{"compound": "Σ99 (557)[1-10] symmetric tilt grain boundary in fcc Rh", "method": "r2SCAN", "nearest-neighbor Rh-Rh distance (shortest) [Å]": 2.53}
{"compound": "gas-phase reaction GaCl2(OAc) → GaCl2 + OAc", "method": "a collision-limit estimate on r2SCAN-D4//PBE0-D3(BJ)", "remark": "not checked against measurements", "maximum possible log10 k∞ at 200 °C, k∞ in s⁻¹": -25.7, "maximum possible log10 k∞ at 300 °C, k∞ in s⁻¹": -17.9, "maximum possible log10 k∞ at 400 °C, k∞ in s⁻¹": -12.3}